Calculated properties

compound; case; functional; remark; out-of-plane electric field in the film (negative when opposite to the polarization) [MV/cm]
shorted metal-ferroelectric-metal structure of Pca2_1 Hf0.5Zr0.5O2(001) with Ti-terminated TiN(111) as top and bottom electrodes; 8 cation planes thick, ordered alloy, rock-salt TiN strained to fit the film, abrupt single-domain model, polarization counted from cubic fluorite, with 1/6 O removed for each outermost cation at its top interface, polarized toward the top interface; RPBE on r²SCAN+rVV10 geometries; "not checked against measurements; a band edge is near the Fermi level in r2SCAN+rVV10, so carriers may spill into the film"; -2.5